Simulation summary

hybrid DFT (HSE06) gives K5Rb3Th2Se8 in #1 a mean distance from Rb to its 4 nearest neighbours of 3.329 Å.